First-principles data

formula & case & theory & remark & result \\
\hline
hexagonal GeO2 & N-N pair (NO–NO), charge +1, C1 symmetry, local vibrational mode: the 2nd highest of 5, in a phonon gap & RPBE at r2SCAN's lattice & its lab check passed, but had no case like this & harmonic wavenumber 770 cm-1 \\
Na monomer on Pd(100) & - & PBEsol & the same calculation in r2SCAN+rVV10 missed its lab check on metal adatoms & adsorption energy from the free atom (negative if bound) -2.729 eV \\